Compound & System & Method & Remark & Log10 of the forward rate constant in s⁻¹ (200 °C) & Log10 of the forward rate constant in s⁻¹ (300 °C) & Log10 of the forward rate constant in s⁻¹ (400 °C) & Log10 of the reaction probability per collision from the gas (300 °C, if the layer doesn't block it) \\
\hline
reaction Ru(C2H5)Cp(CO)2* → Ru(C2H5)(CO)2* + (Cp)* on Ru(0001) precovered with 5.0 O per nm² & 1.59 nm² cell & harmonic transition-state theory on rev-vdW-DF2 & this method missed its lab check on clean surfaces' barriers; the barrier may be too high, as the path starts above the reactants' lowest state; DFT didn't follow the whole path; may be too fast, as any rise to the separated fragments isn't counted & 1.8 & 3.7 & 5.0 & 0.0 \\
the reaction Ir(hfac)(CO)2* → Ir(hfac)(CO)* + CO* on Ir(111) precovered with 5.6 CO per nm² & 1.61 nm² cell, hfac: hexafluoroacetylacetonate & harmonic transition-state theory on r²SCAN+rVV10//rev-vdW-DF2 & the same calculation in rev-vdW-DF2 missed its lab check on clean surfaces' barriers; may be too fast, as any rise to the separated fragments isn't counted & 11.0 & 11.3 & 11.5 & 0.0 \\